Simulation summary

## LaRhAl6 in P4/mmm, No. 123
r2SCAN meta-GGA results
bulk modulus: 94 GPa

## MnGa2PoO8 in Cmmm, No. 65
r2SCAN meta-GGA results
energy above hull: 119 meV/atom
cohesive energy: 4.36 eV/atom
density: 6.90 g/cm³
formation energy with spin-orbit coupling: -1.479 eV/atom

## YNi4Sn in F-43m, No. 216
r2SCAN meta-GGA results
elastic constant (C11): 201 GPa
elastic constant (C12): 123 GPa
elastic constant (C44): 56.6 GPa

## Rb2LiCrI6 in C2/m, No. 12
r2SCAN+U+rVV10 results
computed least direct gap: 1.40 eV
computed band gap with spin-orbit coupling: 1.20 eV

## V5W3O20 in P-1, No. 2
r2SCAN+U results
net spin moment (with spin-orbit coupling): 3.00 μB per formula unit

## CsNa2Fe3(P2O7)2Cl in C2/c, No. 15
r2SCAN+U results
quadrupole coupling size (Na): 2.05 MHz
highest NQR line (Na): 1.05 MHz
field gradient Vzz (Cl): -7.62 ×10²¹ V/m²
field gradient's asymmetry (Cl): 0.21
quadrupole coupling size (Cl): 15.0 MHz
highest NQR line (Cl): 7.58 MHz

## Tl2AlPu3O12 in C2/m, No. 12
r2SCAN+U results
computed band gap: 1.68 eV

## SrZr(BO3)2 in R-3
r2SCAN meta-GGA results
electron mass (in the ab plane): 2.0 m_e
electron mass (along c): 3.6 m_e